DFT results

[r2SCAN] yttrium nickel phosphide YNi4P2 (P42/mnm): absorption cross section per unit volume of a small sphere in water from 400 to 700 nm = 21 μm²/μm³, absorption cross section per unit volume of a small sphere in water from 700 to 1350 nm = 6.4 μm²/μm³